First-principles data

crystal & space group & system & functional & average nearest-neighbor distance around Ga (CN = 10) [Å] \\
\hline
GaAlNi$_4$Si$_2$Ge$_4$ & P1, No. 1 & (1,1) superlattice & r²SCAN & 2.638 \\